We ran DFT-r2SCAN on V3CoN (No. 63) and found that its V 3d orbital occupancy per atom is 3.8, its mean energy of the filled vanadium 3d states measured from the Fermi level is -2.29 eV, its Co 3d orbital occupancy per atom is 7.7, its mean energy of the filled cobalt 3d states measured from the Fermi level is -2.63 eV, its N 2p orbital occupancy per atom is 4.1 and its mean energy of the filled nitrogen 2p states measured from the Fermi level is -6.39 eV.
When Ba2InZrSe5 (No. 36) is calculated with r²SCAN+rVV10, the Se 4p orbital occupancy per atom is 4.9 and the mean energy of the filled selenium 4p states measured from the Fermi level is -3.77 eV.
When C12H10N2O3 (No. 2) is calculated with r²SCAN+rVV10, the C 2p orbital occupancy per atom is 2.8, the carbon 2p band centre (filled states only, valence band top at zero) is -4.76 eV, the H 1s orbital occupancy per atom is 0.7, the hydrogen 1s band centre (filled states only, valence band top at zero) is -5.77 eV, the O 2p orbital occupancy per atom is 4.4 and the oxygen 2p band centre (filled states only, valence band top at zero) is -3.52 eV.
When Cs2GeOSeS (No. 12) is calculated with r²SCAN+rVV10, the Cs 5p orbital occupancy per atom is 6.0, the cesium 5p band centre (filled states only, valence band top at zero) is -7.64 eV, the Ge 4s orbital occupancy per atom is 0.9, the germanium 4s band centre (filled states only, valence band top at zero) is -8.57 eV, the Ge 4p orbital occupancy per atom is 1.6 and the germanium 4p band centre (filled states only, valence band top at zero) is -4.67 eV.
When LaRhZnSi2 (I-4m2) is calculated with DFT-r2SCAN, the Zn 3d orbital occupancy per atom is 9.9, the mean energy of the filled zinc 3d states measured from the Fermi level is -7.67 eV, the Si 3p orbital occupancy per atom is 3.1 and the mean energy of the filled silicon 3p states measured from the Fermi level is -3.31 eV.
We ran r²SCAN+rVV10 on C12H11ClN4O (No. 2) and found that its C 2p orbital occupancy per atom is 2.6, its carbon 2p band centre (filled states only, valence band top at zero) is -5.25 eV, its H 1s orbital occupancy per atom is 0.6, its hydrogen 1s band centre (filled states only, valence band top at zero) is -5.93 eV, its O 2p orbital occupancy per atom is 4.6 and its oxygen 2p band centre (filled states only, valence band top at zero) is -3.50 eV.
When URu2Rh (No. 123) is calculated with DFT-r2SCAN, the U 6d orbital occupancy per atom is 3.2, the mean energy of the filled uranium 6d states measured from the Fermi level is -3.27 eV, the U 5f orbital occupancy per atom is 2.8, the mean energy of the filled uranium 5f states measured from the Fermi level is -1.71 eV, the Ru 4d orbital occupancy per atom is 7.1 and the mean energy of the filled ruthenium 4d states measured from the Fermi level is -2.59 eV.
We ran r²SCAN+rVV10 on RbNaLiAs (No. 160) and found that its Rb 4p orbital occupancy per atom is 6.0, its rubidium 4p band centre (filled states only, valence band top at zero) is -12.13 eV, its As 4s orbital occupancy per atom is 1.7, its arsenic 4s band centre (filled states only, valence band top at zero) is -9.01 eV, its As 4p orbital occupancy per atom is 4.8 and its arsenic 4p band centre (filled states only, valence band top at zero) is -0.89 eV.
We ran DFT-r2SCAN on TiPd9In2 (No. 123) and found that its Ti 3d orbital occupancy per atom is 2.6, its mean energy of the filled titanium 3d states measured from the Fermi level is -2.46 eV, its Pd 4d orbital occupancy per atom is 9.3, its mean energy of the filled palladium 4d states measured from the Fermi level is -2.69 eV, its In 5s orbital occupancy per atom is 1.2 and its mean energy of the filled indium 5s states measured from the Fermi level is -5.77 eV.
When C11H16N2O2SiW (No. 2) is calculated with r²SCAN+rVV10, the N 2p orbital occupancy per atom is 3.2, the nitrogen 2p band centre (filled states only, valence band top at zero) is -5.31 eV, the H 1s orbital occupancy per atom is 0.6, the hydrogen 1s band centre (filled states only, valence band top at zero) is -5.67 eV, the W 5d orbital occupancy per atom is 4.7 and the tungsten 5d band centre (filled states only, valence band top at zero) is -2.48 eV.
When TiVWMo (No. 216) is calculated with DFT-r2SCAN, the Mo 4d orbital occupancy per atom is 5.4 and the mean energy of the filled molybdenum 4d states measured from the Fermi level is -2.22 eV.
We ran r²SCAN+rVV10 on BaSn2Te4 (No. 97) and found that its Ba 5p orbital occupancy per atom is 6.0, its mean energy of the filled barium 5p states measured from the Fermi level is -14.13 eV, its Sn 5s orbital occupancy per atom is 1.7, its mean energy of the filled tin 5s states measured from the Fermi level is -7.14 eV, its Sn 5p orbital occupancy per atom is 2.1 and its Te 5s orbital occupancy per atom is 1.8.